First-principles data

Task: estimate the r2SCAN result for Mn-substituted β-Ga<sub>2</sub>O<sub>3</sub> (C2/m, Mn on Ga sites, Mn/(Mn+Ga) = 4.17 at.%, 1.6×10²¹ cm⁻³) (periodic array of neutral dopants, site beside 6 O, at the undoped r2SCAN lattice, second-lowest competing form, site symmetry m) (remark: not checked against measurements).
Answer: energy relative to the preferred form with site symmetry m 0.57 eV, mean nearest-neighbor distance of Mn 1.972 Å, shortest nearest-neighbor distance of Mn 1.915 Å, longest nearest-neighbor distance of Mn 2.034 Å, displacement of Mn from the lattice site 0.06 Å and magnetic moment per dopant 2 μB

Q: What does RPBE//rev-vdW-DF2 give for Ti(N(CH3)2)3Cp adsorbed on N/Ti-terminated TiN(100) (remark: the same calculation in rev-vdW-DF2 missed its lab check)?
A: The formation energy (against Ti(N(CH3)2)3Cp(g)) is 1.80 eV.

Task: estimate the HSE06+D3(BJ) result for an O vacancy with 2 N in place of 2 O beside it near the interface of amorphous HfO2 on monolayer WSe2 (2.0 Å into the amorphous HfO2 from interface 1) (remark: one site in one model; the defect moves or rebonds away from this site; this method missed its lab check).
Answer: isotropic N-14 hyperfine coupling of the atom with the most spin (charge state +1) 15.2 MHz

Task: estimate the HISS result for substitutional F on the O site in amorphous In-Ga-O (In:Ga = 2:1) (at an O site originally bonded to Ga at 1.85 Å, In at 2.17 Å, In at 2.18 Å, Ga at 2.23 Å) (remark: a learned potential made the glass; not checked against measurements; one site in one model).
Answer: Fermi level, counted upwards from the conduction band minimum, at which the ion takes two electrons and parts into a neutral O vacancy and a distant ion (charge +1) 0.46 eV

Task: estimate the LAK on r²SCAN geometries result for heavily doped CdTe (F-43m) with 1.56% substitution of Te by Br ([Br] = 2.3×10²⁰ cm⁻³) (periodic array of neutral dopants, at the undoped r2SCAN+rVV10 lattice, no spin-orbit coupling) (remark: not checked against measurements).
Answer: Fermi level above the conduction band edge 0.712 eV

Q: What does r2SCAN give for interstitial Sb in amorphous TaC (relaxed from the largest voids, mean over sites) (remark: a learned potential made the glass)?
A: The Bader charge of Sb (at rest) is -0.33 e, the Bader volume of Sb (at rest) is 22.5 Å³, the magnetic moment of Sb (at rest) is 0 μB and the distance from Sb to its nearest atom (at rest) is 2.52 Å.

Task: estimate the r²SCAN+rVV10//rev-vdW-DF2 result for the reaction Cu(P(CH3)3)(acac)* → Cu(CH3C(O)CHC(CH2)O)(P(CH3)3)* + H* on Al/Cu-terminated θ-CuAl2(101) (acac: acetylacetonate) (remark: this method puts whole depositions too far uphill).
Answer: reaction energy (each species adsorbed separately) -0.25 eV

Task: estimate the binary-encounter-Bethe (BEB) theory on G0W0 levels//ωB97X-D3(BJ) result for gaseous SF6 (name: sulfur hexafluoride) (remark: not checked against measurements).
Answer: total electron-impact ionization cross section at 20 eV 0.656 Å², total electron-impact ionization cross section at 30 eV 3.29 Å², total electron-impact ionization cross section at 50 eV 6.60 Å², total electron-impact ionization cross section at 70 eV 8.17 Å², total electron-impact ionization cross section at 100 eV 9.02 Å² and total electron-impact ionization cross section at 200 eV 8.57 Å²

Task: estimate the r²SCAN with half a core hole result for an O atom (of a hydroxyl; neighbours Ga at 1.84 Å (which has 4 O), Zn at 2.02 Å (5 O); H at 0.983 Å; 0.98 Å from the defect) at interstitial H (charge +1; as a hydroxyl; nearest metals Ga at 2.4 Å, Zn at 2.5 Å, In at 2.9 Å, Zn at 3.0 Å and Ga at 3.3 Å) in amorphous InGaZnO4 (cooled at 3 K/ps) (1 eV broadening, energy scale calibrated to ZnO's measured peak) (remark: not checked against measurements; a learned potential made the glass).
Answer: peak cross-section of the O K-edge absorption (1st of 4 peaks) 1.06 Mb, peak cross-section of the O K-edge absorption (2nd of 4 peaks) 1.08 Mb, peak cross-section of the O K-edge absorption (3rd of 4 peaks) 1.09 Mb and peak cross-section of the O K-edge absorption (4th of 4 peaks) 0.71 Mb

Task: estimate the LAK ΔSCF on r²SCAN geometries result for a random atom in amorphous InGaZnO_x (In/Ga/Zn molar ratio 1/1/4) (defect-free) (remark: not checked against measurements; a learned potential made the glass).
Answer: core-level Ga 2p binding-energy shift (relative to its element's mean in the defect-free film, mean over 12 sites) 0.00 eV, core-level Ga 2p binding-energy shift (relative to its element's mean in the defect-free film, lowest of 12 sites) -0.41 eV, core-level Ga 2p binding-energy shift (relative to its element's mean in the defect-free film, highest of 12 sites) 0.47 eV, scatter (1σ) of the core-level Ga 2p binding-energy shift (over 12 sites) 0.26 eV, core-level In 3d binding-energy shift (relative to its element's mean in the defect-free film, mean over 12 sites) -0.05 eV and core-level In 3d binding-energy shift (relative to its element's mean in the defect-free film, lowest of 12 sites) -0.34 eV

Task: estimate the r²SCAN on HSE06 geometries result for a Tc-on-Sn substitution (Tc<sub>Sn</sub>) in cassiterite (tin dioxide) (charge +2, spin 1/2, about D2h symmetry, nucleus: O with 3 Sn at 2.04 to 2.10 Å, 3.78 Å from the atom with the most spin, mean of 4 alike).
Answer: quadrupole coupling eQVzz/h of ¹⁷O 6.63 MHz and net spin on the atom (in its Voronoi cell) 0.011 electrons

Task: estimate the r²SCAN+rVV10 result for the reaction La* + 3 Cl* + SMe2(g) → La vacancy + LaCl3(SMe2)(g) at a top La atom (originally bonded to 8 Cl) on LaCl<sub>3</sub>(10-10) facet (1.96 nm² cell) (remark: not checked against measurements).
Answer: overall reaction energy per atom removed 3.82 eV

Q: What does r2SCAN give for an In atom (bonded to 6 O; to 5 O without the defect; 3.05 Å from the defect) at an O vacancy with one H 3.4 Å away (charge -1; as H on metal; the missing O was bonded to 3 In and 1 Zn; the metals nearest to the vacant site are In at 1.7 Å, Zn at 2.0 Å, Zn at 2.2 Å, Zn at 2.7 Å and Zn at 3.0 Å) in non-crystalline In-Zn oxide of metal composition In:Zn = 1:3 (remark: such values missed their lab check, which had only other elements; a learned potential made the glass; it may ionize in a larger cell; metals trap two of the electrons, and in HSE06 such forms are almost never as stable as charge +1)?
A: The quadrupole coupling C_Q of ¹¹⁵In is 271 MHz and the field-gradient asymmetry η is 0.55.

Q: What does r²SCAN+rVV10//rev-vdW-DF2 give for the reaction CH3OH* → CH3* + OH* on Rh(211) precovered with 2.8 CH2CHCH2 per nm² (1.07 nm² cell) (remark: the same calculation in rev-vdW-DF2 missed its lab check on clean surfaces' barriers; the slab's lower magnetic state isn't used)?
A: The activation barrier from the adsorbed reactant is 1.85 eV, the reverse activation barrier from the separately adsorbed products is 2.35 eV, the energy of the transition state relative to the gas-phase reactant is 1.06 eV and the energy of the transition state less that on the clean surface, both relative to the gas is 0.60 eV.

Q: What does PBEsol on r²SCAN geometries give for vacancy-assisted La migration in TaSi<sub>2</sub> (tantalum disilicide) (No. 180) (on Si's site, paired with a vacancy of Si, rich limits set by the pure elements or spontaneous vacancies, ignoring other compounds) (remark: the same calculation in r2SCAN missed its lab check; diffusion in real samples may be far faster)?
A: The activation energy of diffusion with equilibrium vacancies (Ta-rich) is 1.48 eV and the activation energy of diffusion with equilibrium vacancies (Si-rich) is 2.35 eV.

Q: What does r²SCAN+rVV10 give for a perovskite-type BaTiO<sub>3</sub>/CaTiO<sub>3</sub> superlattice with (110) interfaces (1 and 1 cation planes in turn, stress-free, space group Amm2, pseudocubic axes a ≤ b) (remark: not checked against measurements; functionals give different forms of the perovskite cell; the cell is polar, so this may be a frozen ferroelectric's response)?
A: The ionic polarization from formal charges is 53.1 μC/cm².

Task: estimate the r²SCAN+rVV10 with HSE06 band edges result for a Pt-on-Mo substitution (Pt<sub>Mo</sub>) in 3R-molybdenum disulfide (in the growth that favours it most, with chemical potentials relative to the elements of -1.33 eV for Pt and -2.97 eV for Mo) (remark: the defect may not keep this charge in a larger cell; not checked against measurements).
Answer: formation energy with Fermi level at valence band top (charge +2) 3.49 eV

Q: What does PBE0-D3(BJ) on r²SCAN+rVV10 geometries give for the reaction Hf-O + HBr → Hf-Br + H-O of one molecule with one Hf-O bond in amorphous HfSiO4 (at one 2.01 Å bond picked for a low transition state, with the attacked Hf bonded to 6 O, and the leaving O to 1 Si and 1 Hf at an angle of 103° to the bond) (remark: a learned potential made the glass; the molecule falls apart with no barrier; the attacked bond doesn't fully break)?
A: The theoretical gap of the cell at Γ (in the product) is 6.33 eV.

Q: What does ωB97M-V//ωB97X-D3(BJ) give for the gas-phase protolysis WH2(CH3)4 + H2 → WH3(CH3)3 + CH4 (remark: this method missed its lab check on activation energies)?
A: The activation enthalpy at 298 K (from separated reactants, singlet path) is 49.3 kJ/mol.

Q: What does r2SCAN give for the complex formed by a Si-on-Ga substitution and a Zn-on-Ga substitution (Si<sub>Ga</sub>–Zn<sub>Ga</sub>) in GaN (gallium nitride) (charge 0, C1 symmetry, local vibrational mode: the 2nd highest of 8, mainly a stretch of N-Si) (remark: may lie within the host's longitudinal optical band)?
A: The isotope shift of the harmonic wavenumber (³⁰Si in place of ²⁸Si at the defect's Si) is -5.7 cm-1 and the isotope shift of the harmonic wavenumber (¹⁵N in place of ¹⁴N at an N 1.79 Å from the defect's Si) is -13.9 cm-1.

Task: estimate the transition-state theory on PBEsol result for an isolated tantalum adatom on the (111) surface of gold subjected to 1.5% tensile biaxial strain (remark: not checked against measurements; the adatom is metastable, as it's lower once it enters or rearranges the surface; the prefactor is assumed, and may be tenfold off).
Answer: rate per path of exchange with a surface atom (25 °C) 9e+08 s⁻¹, rate per path of exchange with a surface atom (100 °C) 6.7e+09 s⁻¹, rate per path of exchange with a surface atom (250 °C) 7.1e+10 s⁻¹ and rate per path of exchange with a surface atom (400 °C) 2.8e+11 s⁻¹

Task: estimate the r2SCAN result for the Ti_Ni substitutional defect at the NiAl(110)/Ru(0001) coincidence-lattice interface (most stable site, one solute atom per 0.93 nm², matched at 8:15 surface cells, rotated by 30°, Ru strained by -0.2% and -2.2%) (remark: an idealized interface, with no sites tried inside the Ru).
Answer: shortest Ti-Ru distance from the solute 2.22 Å, shortest Ti-Ni distance from the solute 2.59 Å, shortest Ti-Al distance from the solute 2.71 Å, Bader charge of the Ti solute 1.22 e, Hirshfeld magnetic moment of the Ti solute 0.00 μB and Voronoi volume of the Ti solute 14.5 Å³

Task: estimate the RPBE//rev-vdW-DF2 result for Al(CH<sub>3</sub>)<sub>3</sub> adsorbed on the PF<sub>3</sub>-precovered (2.1 nm⁻²), Al/Ni-terminated NiAl(110) surface (0.94 nm² cell) (remark: the same calculation in rev-vdW-DF2 missed its lab check on clean surfaces).
Answer: adsorption energy (negative if bound) 0.38 eV and change in adsorption energy from the clean surface (positive if weaker) 0.33 eV

Q: What does HSE06 ΔSCF on r²SCAN+rVV10 geometries give for a C atom (bonded to 2 H, O and C; C-O 1.41 Å, C-C 1.52 Å; one of 3 alike) of intact adsorbed Ti(OEt)4 on hydroxylated α-Al<sub>2</sub>O<sub>3</sub>(0001) surface with 15.3 bridging OH groups per nm² (coverage 0.73 per nm²) (remark: not checked against measurements)?
A: The core-level C 1s binding-energy shift (relative to C bonded to 2 H, O and C in gaseous Ti(OEt)4) is -0.77 eV.